tetragonal AuBa2La (space group #123) was studied in DFT-PBEsol, where its product of resistivity and electron mean free path, averaged over directions equals 13.95 10⁻¹⁶ Ω m², its basal-plane ρλ equals 12.89 10⁻¹⁶ Ω m², its c-axis resistivity scaling figure of merit (ρ0λ) equals 16.68 10⁻¹⁶ Ω m², its Poisson's ratio (Hill) equals 0.271, its polycrystalline longitudinal sound velocity equals 2.352 km s⁻¹ and its transverse elastic wave velocity in the polycrystal equals 1.319 km s⁻¹.

LaPtBiO6 (space group P312) was studied in DFT-r2SCAN, where its lowest zone-center optical phonon frequency (negative if imaginary) equals 96.11 cm-1, its relative permittivity εr (electronic contribution, averaged over directions) equals 5.579, its orientationally averaged refractive index in the long-wavelength limit equals 2.362 and its signed birefringence (nε − nω) equals -0.434.

RuRh4Al5 (space group P4/mmm) (on the lattice of RuCo4Al5) was studied in HSE12, where its N(E) within ~0.2 eV of EF equals 0.120 states/eV per atom.

monoclinic CuNb4 (space group #12) was studied in DFT-HSE06, where its lowest zone-center optical phonon frequency (negative if imaginary) equals 81.53 cm-1.